Simulation summary

## K5AgO2Po (space group P4/mmm)
WC results
directionally averaged hole effective mass (harmonic mean): 1.382 m_e
Voigt–Reuss–Hill shear modulus: 11.61 GPa
Hill-averaged Young's modulus: 30.27 GPa
elastic stiffness constant C11: 46.13 GPa
elastic stiffness constant C12: 10.58 GPa